First-principles data

Compound; Method; Remark; Energy of the broken-symmetry singlet relative to the quintet [kJ/mol]
gaseous [Mo(OH)4]2; PBE0-D3(BJ); a ground state's spin is unsure; -0.7